DFT results

When the Zr monomer at an A step (square microfacet) on Ti(0001) is calculated with RPBE (remark: the same calculation in r2SCAN+rVV10 missed its lab check on metal adatoms), the adsorption energy at the step foot, relative to the free atom (negative = bound) is -5.479 eV.